Simulation summary

According to GW (G₀W₀@r2SCAN), AlGaInSb3 [Cm] (-3% uniaxial strain along [001]) (remark: doubtful: the k-mesh, or the interpolation on it, may be too coarse) has a computed bandgap of 1.08 eV.
At the HSE12 level, CdCu2GeS2Se2 [C2] shows a computed bandgap of 1.65 eV.
Measurements on MgSe (zinc blende, F-43m) find a band gap of 4.05 eV (300 K). According to r2SCAN+rVV10, magnesium selenide (MgSe) [P63/mmc] has a computed bandgap of 2.63 eV.
According to B1WC, C6H15Cl3CuN2O [Pna21] (at 0.5 GPa) has a computed bandgap of 2.69 eV.